Simulation summary

ordered Na0.5Li0.5Ta0.5Nb0.5O3 (R3) | AM05 | atomic volume: 11.4 Å^3/atom
Al3Ga2InN6 (Cm) | DFT (r2SCAN) | atomic volume: 11.5 Å^3/atom
Cd2HgZn2Se4S (Cm) | DFT (PBEsol) | atomic volume: 25.7 Å^3/atom
Cl6Cu3Li2Na (P31m) | PET-OMat-S+D3(BJ) (machine-learned potential) | atomic volume: 20.2 Å^3/atom